DFT results

| Formula | System | Method | Shortest bond from adsorbate O to surface Pd [angstrom] |
|---|---|---|---|
| iPrOH adsorbed on bare Pd(111) | coverage 0.95 per nm², intact | rev-vdW-DF2 | 2.34 |